With r²SCAN+rVV10, we obtain for a zero-bias MIM junction of FE Hf₀.₅Zr₀.₅O₂(001) (Pca2_1) with Mo(110) on both sides (8 cation planes thick, ordered alloy, bcc Mo strained to fit the film, abrupt single-domain model, polarization counted from cubic fluorite, with 1/2 F added for each outermost cation at its top interface, polarized toward the top interface, at the interface that the polarization points toward) (remark: not checked against measurements) a number of contacts per unit area between film Hf and electrode Mo atoms of 12.6 per nm², a d_min(Hf_film–Mo_electrode) of 3.00 angstrom and an avg. contact length, film Hf to electrode Mo of 3.34 angstrom.